DFT results

Calculations on ruthenium as a solute on the (110) face of Mo [Im-3m, #229] (Ru atom adsorbed at the step, Ru–Ru spacing 8.1 Å along it, steps running along [1-11] between 11.5 Å terraces on non-reconstructed vicinal (5 4 -1)) with r2SCAN+rVV10 on rescaled PBEsol geometries yield a local magnetic moment on Ru of 0.0 μ_B.

With DFT-r2SCAN, we obtain for vacancy-mediated migration of Ru in Ti2AlC [P6_3/mmc, #194] (replacing aluminum, with an aluminum-site vacancy as its partner) a μ(Ru) at the transition state of 0.12 μ_B, a relaxation volume at the saddle point of -4.3 Å³, a d_min(Ru-Al) at the TS of 2.68 Å and a d_min(Ru-Ti) at the TS of 2.72 Å.

With DFT-r2SCAN, we obtain for Ru_Au at the (111) intrinsic stacking fault in Au [Fm-3m, #225] a local magnetic moment on Ru in the site adjacent to the fault plane of 1.85 μ_B and a magnetic moment of Ru far from the fault of 1.83 μ_B.